DFT results

With DFT-HSE06, we obtain for magnesium beryllium fluoride (MgBe2F6) in I4/mmm a ΔHf of -3.46 eV/atom.
Calculations on intermetallic Ta7Ni18Pd3 in P21/m with DFT-r2SCAN yield a ΔHf of -0.33 eV/atom.
With r²SCAN+U, we obtain for rubidium molybdenum oxide (Rb3Mo2O8) in C2/c a ΔHf of -2.00 eV/atom.
Calculations on CsTa8Si2Te8 in P422 with DFT-r2SCAN yield a ΔHf of -0.68 eV/atom.
With DFT-r2SCAN, we obtain for bismuth copper oxide (BiCuO2) in C2/c a ΔHf of -0.90 eV/atom.
Calculations on lithium hafnium iodide (Li2HfI6) in R-3 with HSE06+D3 yield a ΔHf of -1.20 eV/atom.
With DFT-r2SCAN, we obtain for lutetium indium chromium oxide (Lu3InCr6O24) in C2 a ΔHf of -2.25 eV/atom.
Calculations on CsAg2AsSeS3 in P1 with r²SCAN+rVV10 yield a ΔHf of -0.45 eV/atom.
With DFT-r2SCAN, we obtain for calcium hafnium nitride (CaHf2N3) in P-3m1 a ΔHf of -1.86 eV/atom.
Calculations on MnBe2As2 in P-3m1 with DFT-r2SCAN yield a ΔHf of -0.26 eV/atom.
With DFT-r2SCAN, we obtain for Cu5Hg4Si in Cmmm a ΔHf of 0.08 eV/atom.
Calculations on titanium germanide (Ti5Ge4) in P41212 with DFT-r2SCAN yield a ΔHf of -0.74 eV/atom.
Calculations on potassium nickel vanadium oxide (KNiV3O9) in P-6c2 with DFT-PBEsol yield a ΔHf of -2.13 eV/atom.
Calculations on CsTa16C8P4Se8 in P3m1 with DFT-r2SCAN yield a ΔHf of -0.90 eV/atom.
With DFT-r2SCAN, we obtain for Sc6ThHf7N14 in R-3 a ΔHf of -2.02 eV/atom.
With DFT-r2SCAN, we obtain for Ac3VO7 in P63 a ΔHf of -3.42 eV/atom.